DFT results

r2SCAN+rVV10 gives a wurtzite Al₀.₆₇Sc₀.₃₃N(0001) film sandwiched between two Pt(111) electrodes under short-circuit boundary conditions (8 cation planes thick, ordered alloy with zigzag chains of the rarer cation, fcc Pt strained to fit the film, abrupt single-domain model, polarized from bottom to top, with one added H atom in the layer of cation plane 3 from the bottom, one per 55 Å², neutral cell, planes counted from the interface that the polarization points away from) (remark: not checked against measurements) a mean QTAIM charge of the cations in cation plane 1 of 2.23 e, a mean QTAIM charge of the cations in cation plane 2 of 2.23 e, a mean QTAIM charge of the cations in cation plane 3 of 2.23 e, a mean QTAIM charge of the cations in cation plane 4 of 2.23 e, a mean QTAIM charge of the cations in cation plane 5 of 2.23 e and a mean QTAIM charge of the cations in cation plane 6 of 2.23 e.